{"formula": "NaSbO3", "sg": "P4/mbm", "observed": "NaSbO3 (ilmenite, R-3): band gap = 3.6 eV", "xc": "DFT-PBEsol", "theoretical minimum direct band gap [eV]": 1.556}